{"formula": "rhombohedral SnBi2PbO6", "sg": "R-3, no. 148", "case": "neutral antisite Sn on the Pb sublattice, 40-atom host supercell", "xc": "hybrid DFT (HSE06)", "calculated largest eigenvalue gap in the neighborhood of the Fermi level [eV]": 2.010, "calculated energy gap between occupied and unoccupied states [eV]": 2.010}
{"formula": "tetragonal Al4AuPd (101) surface", "sg": "P4/mmm, no. 123", "case": "slab thickness = 10.3 Å", "xc": "DFT (r2SCAN)", "surface energy σ [J/m²]": 1.23}